Calculated properties

| crystal | system | method | remark | result |
|---|---|---|---|---|
| reaction Mo((CH3)3CN)(N(CH3)2)2* → Mo((CH3)3CN)(N(CH3)2)* + N(CH3)2* on Mo(111) | - | harmonic transition-state theory on RPBE//rev-vdW-DF2 | - | log10 of the forward rate constant in s⁻¹ (200 °C) 7.6; log10 of the forward rate constant in s⁻¹ (300 °C) 8.5; log10 of the forward rate constant in s⁻¹ (400 °C) 9.1; log10 of the backward rate constant in s⁻¹ (300 °C, per site at unit coverages) 4.3 |
| formation of Hhfac* and CH3CH2O* from hfac* and CH3CH2OH* on Ru(0001) | Hhfac: hexafluoroacetylacetone (enol), hfac: hexafluoroacetylacetonate | harmonic transition-state theory on rev-vdW-DF2 | this method missed its lab check on barriers; a lower minimum lies just before the saddle; no saddle was found on the path | log10 of the forward rate constant in s⁻¹ (200 °C, per site at unit coverages) 11.7; log10 of the forward rate constant in s⁻¹ (300 °C, per site at unit coverages) 11.8; log10 of the forward rate constant in s⁻¹ (400 °C, per site at unit coverages) 11.9 |